compound; case; functional; remark; result
the reaction CH3C(C)CH2* → CH3C(C)CH* + H* on Ir(111); -; r²SCAN+rVV10//rev-vdW-DF2; not checked against measurements; energy of reaction with all species adsorbed separately -0.04 eV
V_O with added F near the a-HfO₂/a-InGa₃Zn₂O₈ interface; at a depth of 0.7 Å in amorphous InGa₃Zn₂O₈ from interface 1; HSE06; "one site in one model; a nearby site is lower; a lower state of another sort isn't counted; a lower structure may be missing; not checked against measurements"; "ΔE_pass relative to F₂ molecules, E_F at mid-gap of a-InGa₃Zn₂O₈ (negative = exothermic) -2.28 eV; energy change on passivation from HF, evolving 1/2 H₂, with the Fermi level at midgap of amorphous InGa₃Zn₂O₈ (exothermic < 0) 0.63 eV"
unsupported (2̄01) thin film of β-phase (C2/m) Ga₂O₃ with a thickness of 6 cation layers; indexed on a 12.2 × 3.0 × 5.8 Å cell, 2×1 cell, with 1 × (3 O replaced by 2 N) on each face per 45 Å² cell; r²SCAN+rVV10; not checked against measurements; "layer-averaged cation Bader charge (cation layer 1 from the surface, mean of top and bottom) 1.86 e; layer-averaged cation Bader charge (cation layer 2 from the surface, mean of top and bottom) 1.84 e; layer-averaged cation Bader charge (cation layer 3 from the surface, mean of top and bottom) 1.93 e"
gas-phase electron–Nb(O)H collision process yielding the NbO⁺ fragment ion, a neutral H atom and 2 free electrons; -; ωB97M-V//ωB97X-D3(BJ); not checked against measurements; 0 K thermochemical threshold energy 9.76 eV